Calculated properties

V17ZrB36 in P6/mmm, hexagonal; DFT (PBEsol); mass per unit volume: 5.30 g cm⁻³; E_compound − E_competing phases: 19 meV per atom; D(E_F): 0.40 per eV per atom
Al19Ti3Zr2Sc4 in P4/mmm, tetragonal; BEEF-vdW; mass per unit volume: 3.51 g cm⁻³; E_compound − E_competing phases: 52 meV per atom; D(E_F): 0.43 per eV per atom
AlBa3O3NH2 in Fmm2, orthorhombic; r²SCAN+rVV10; mass per unit volume: 5.42 g cm⁻³; E_compound − E_competing phases: -7 meV per atom; atomisation energy per atom: 4.99 eV/atom
BaCaCdGa2GeO8 in Pc; r2SCAN meta-GGA; mass per unit volume: 5.15 g cm⁻³; E_compound − E_competing phases: 94 meV per atom; atomisation energy per atom: 4.88 eV/atom
Cs2Sr2TiNb2O10 in Fmm2; r2SCAN meta-GGA; mass per unit volume: 5.41 g cm⁻³; atomisation energy per atom: 6.01 eV/atom
BiHgSr2 in P4/mmm, tetragonal; r²SCAN+rVV10; mass per unit volume: 7.43 g cm⁻³; E_compound − E_competing phases: 42 meV per atom; atomisation energy per atom: 2.66 eV/atom; D(E_F): 0.22 per eV per atom
W3Re in Cmmm; r2SCAN meta-GGA; mass per unit volume: 19.60 g cm⁻³; E_compound − E_competing phases: 62 meV per atom; atomisation energy per atom: 7.80 eV/atom; D(E_F): 0.67 per eV per atom
Ni3NaO6 in C2/m, monoclinic; r²SCAN+U; mass per unit volume: 4.27 g cm⁻³; E_compound − E_competing phases: 21 meV per atom
Al7Pd16Ca6 in Fm-3m, cubic; r2SCAN meta-GGA; mass per unit volume: 7.01 g cm⁻³; E_compound − E_competing phases: 7 meV per atom; atomisation energy per atom: 4.39 eV/atom; D(E_F): 0.44 per eV per atom
Ti14Sr3N21 in P3, trigonal; r2SCAN meta-GGA; mass per unit volume: 4.33 g cm⁻³; E_compound − E_competing phases: 49 meV per atom; atomisation energy per atom: 6.13 eV/atom; D(E_F): 0.24 per eV per atom
Os2Pr in P6_3/mmc, hexagonal; r²SCAN+rVV10; mass per unit volume: 15.35 g cm⁻³; E_compound − E_competing phases: -8 meV per atom; D(E_F): 0.97 per eV per atom
Ti3La2O9 in P2/m, monoclinic; r2SCAN meta-GGA; mass per unit volume: 5.36 g cm⁻³; E_compound − E_competing phases: 22 meV per atom; atomisation energy per atom: 6.95 eV/atom
GaNbSi in Fdd2, orthorhombic; HSE06 hybrid DFT; mass per unit volume: 6.83 g cm⁻³; E_compound − E_competing phases: 102 meV per atom
Mo3Sb in Pm-3n, cubic; r2SCAN meta-GGA; mass per unit volume: 10.31 g cm⁻³; E_compound − E_competing phases: 103 meV per atom; atomisation energy per atom: 4.76 eV/atom; D(E_F): 0.58 per eV per atom
In2SeS2 in Cm, monoclinic; r²SCAN+rVV10; mass per unit volume: 5.24 g cm⁻³; E_compound − E_competing phases: 29 meV per atom; atomisation energy per atom: 3.54 eV/atom
AuRbO in I4/mmm, tetragonal; r2SCAN meta-GGA; mass per unit volume: 6.86 g cm⁻³; E_compound − E_competing phases: -78 meV per atom; atomisation energy per atom: 3.27 eV/atom
Cd2Cu3MnTi4 in P4mm, tetragonal; r2SCAN meta-GGA; mass per unit volume: 7.23 g cm⁻³; E_compound − E_competing phases: 33 meV per atom; atomisation energy per atom: 3.68 eV/atom; D(E_F): 0.37 per eV per atom
Ta8AlCsSiTe8 in P4, tetragonal; r²SCAN+rVV10; mass per unit volume: 8.58 g cm⁻³; E_compound − E_competing phases: -33 meV per atom; atomisation energy per atom: 5.66 eV/atom; D(E_F): 0.07 per eV per atom
UPrP2 in P4/mmm, tetragonal; r2SCAN meta-GGA; mass per unit volume: 7.33 g cm⁻³; E_compound − E_competing phases: 40 meV per atom; D(E_F): 0.41 per eV per atom
VP2O7 in C2/c, monoclinic; r2SCAN meta-GGA; mass per unit volume: 3.09 g cm⁻³; E_compound − E_competing phases: 17 meV per atom; atomisation energy per atom: 5.55 eV/atom
AlCu2O2 in P-3m1, trigonal; r2SCAN meta-GGA; mass per unit volume: 5.97 g cm⁻³; E_compound − E_competing phases: 110 meV per atom; atomisation energy per atom: 5.13 eV/atom; D(E_F): 0.29 per eV per atom
Hg2Rh4Mg3H in I4/mmm, tetragonal; r2SCAN meta-GGA; mass per unit volume: 9.91 g cm⁻³; E_compound − E_competing phases: 51 meV per atom; atomisation energy per atom: 3.31 eV/atom; D(E_F): 0.41 per eV per atom
Bi16SnRhMg18Na18 in P4mm, tetragonal; r²SCAN+rVV10; mass per unit volume: 4.86 g cm⁻³; E_compound − E_competing phases: 51 meV per atom; atomisation energy per atom: 2.37 eV/atom; D(E_F): 0.14 per eV per atom
CrSnAsO6 in P42nm; r²SCAN+U; mass per unit volume: 6.10 g cm⁻³; E_compound − E_competing phases: 28 meV per atom
Tl22Cu8ScMoBr48 in P-1; r²SCAN+U+rVV10; mass per unit volume: 6.42 g cm⁻³; E_compound − E_competing phases: 19 meV per atom
FeMn3Nb4 in Im-3m, cubic; r2SCAN meta-GGA; mass per unit volume: 8.62 g cm⁻³; E_compound − E_competing phases: 75 meV per atom; atomisation energy per atom: 4.97 eV/atom; D(E_F): 0.44 per eV per atom
tetragonal SnBaF4; r²SCAN+U; mass per unit volume: 5.28 g cm⁻³; E_compound − E_competing phases: -26 meV per atom; vs expt.: density = 5.15 g/cm³ (tetragonal, X-ray density)
Ti4Y3SmO14 in R-3m, rhombohedral; r²SCANh; mass per unit volume: 5.36 g cm⁻³; E_compound − E_competing phases: 10 meV per atom
Zr2CaN3 in P-3m1, trigonal; r2SCAN meta-GGA; mass per unit volume: 5.71 g cm⁻³; E_compound − E_competing phases: -7 meV per atom; atomisation energy per atom: 6.47 eV/atom; D(E_F): 0.19 per eV per atom
IrBaTe2 in P4/nmm, tetragonal; DFT (PBEsol); mass per unit volume: 8.35 g cm⁻³; E_compound − E_competing phases: 191 meV per atom; D(E_F): 0.43 per eV per atom
MnMo7Ge8Si8 in I4mm, tetragonal; r2SCAN meta-GGA; mass per unit volume: 7.54 g cm⁻³; E_compound − E_competing phases: 89 meV per atom; atomisation energy per atom: 4.84 eV/atom; D(E_F): 0.09 per eV per atom
Cd5MgCs4Te2S6 in P2_1, monoclinic; r²SCAN+rVV10; mass per unit volume: 4.65 g cm⁻³; E_compound − E_competing phases: 30 meV per atom; atomisation energy per atom: 3.04 eV/atom